Computed values

Task: estimate the HSE06-D3(BJ) on r²SCAN+rVV10 geometries result for a bilayer of GaSe-type GaInSe2 (Se-In-Ga-Se from the bottom) on ZrSe2 in AbC CbbC stacking (sites lettered from the bottom, anions in capitals, strained to a common lattice) (remark: not checked against measurements).
Answer: Δφ (electrostatic potential in vacuum, above minus below) 354.7 mV

Task: estimate the optB86b-vdW result for a bilayer of GaSe-type Ga2SSe (S-Ga-Ga-Se from the bottom) on GaS in AbbA AbbA stacking (sites lettered from the bottom, anions in capitals, strained to a common lattice) (remark: not checked against measurements).
Answer: Δφ (electrostatic potential in vacuum, above minus below) 250.1 mV

Task: estimate the HSE06-D3(BJ) on r²SCAN+rVV10 geometries result for a parallel bilayer of CdI2-type ZnCl2 on PtS2 midway between AbC AbC and AbC BcA stacking (sites lettered from the bottom, anions in capitals, strained to a common lattice) (remark: not checked against measurements).
Answer: Δφ (electrostatic potential in vacuum, above minus below) 108.6 mV

Q: What does rev-vdW-DF2 give for a bilayer of ZrSSe (Se-Zr-S from the bottom) on SnS2 in AbC BaC stacking (sites lettered from the bottom, anions in capitals, strained to a common lattice) (remark: not checked against measurements)?
A: The Δφ (electrostatic potential in vacuum, above minus below) is -16.7 mV, the in-plane rigid-layer mode frequency is 19.0 1/cm and the rigid-layer breathing mode frequency is 34.8 1/cm.

Q: What does rev-vdW-DF2 give for a HfSSe/GaSe van der Waals bilayer in AbbA AcB stacking, upper HfSSe layer with Se facing GaSe, S facing vacuum and Hf in between (sites lettered from the bottom, anions in capitals, strained to a common lattice) (remark: not checked against measurements)?
A: The Δφ (electrostatic potential in vacuum, above minus below) is -56.8 mV.

Q: What does HSE06-D3(BJ) on r²SCAN+rVV10 geometries give for a parallel bilayer of boron phosphide in Ab Bc stacking (sites lettered from the bottom, anions in capitals) (remark: not checked against measurements)?
A: The Δφ (electrostatic potential in vacuum, above minus below) is 151.1 mV.

Task: estimate the optB86b-vdW result for a bilayer of ZrSSe (S-Zr-Se from the bottom) on ZrS2 in AbC BaC stacking (sites lettered from the bottom, anions in capitals, strained to a common lattice) (remark: not checked against measurements).
Answer: Δφ (electrostatic potential in vacuum, above minus below) -42.6 mV, in-plane rigid-layer mode frequency 15.6 1/cm and rigid-layer breathing mode frequency 37.3 1/cm

Q: What does rev-vdW-DF2 give for AbC/BcA-stacked PtSSe over PtSe2 (S, Pt and Se planes from the bottom up) (sites lettered from the bottom, anions in capitals, strained to a common lattice) (remark: not checked against measurements)?
A: The Δφ (electrostatic potential in vacuum, above minus below) is 491.6 mV, the in-plane rigid-layer mode frequency is 11.7 1/cm and the rigid-layer breathing mode frequency is 28.1 1/cm.